First-principles data

## the reaction CH2CH* → C2H2* + H* on Rh(211)
RPBE//rev-vdW-DF2 results
activation barrier from the adsorbed reactant: 0.71 eV

## reaction AlH₂Cl(a) → AlH₂(a) + Cl(a) on Al-terminated γ-TiAl(110)
optB88-vdW//rev-vdW-DF2 results
remark: the same calculation in rev-vdW-DF2 missed its lab check; a bond is so stretched that an adsorbate may be little more than its pieces
activation barrier from the adsorbed reactant: 0.52 eV

## the reaction MoO(OH)* → MoO2* + H* on Si-terminated Mo5Si3(110)
r²SCAN+rVV10//rev-vdW-DF2 results
remark: the same calculation in rev-vdW-DF2 missed its lab check
activation barrier from the adsorbed reactant: 1.13 eV

## CH₂OH* → CHOH* + H* on Mo(110)
r²SCAN+rVV10//rev-vdW-DF2 results
remark: the same calculation in rev-vdW-DF2 missed its lab check
activation barrier from the adsorbed reactant: 0.67 eV